Simulation summary

Q: What does PBEsol give for Mg6CrNiO8 (space group P4/mmm)?
A: The electronic density of states near the Fermi level (within about 0.4 eV) is 0.156 states/eV per atom, the spin polarization P close to the Fermi level is -29.56 % and the largest atomic spin magnetic moment is 2.868 Bohr magnetons.

Q: What does HSE06 give for Pt₃In₈Ga(111) (space group Pm-3m) (11.1 Å slab) (remark: doubtful: it includes the strain energy of another functional's geometry)?
A: The E_surf is 0.77 J m⁻².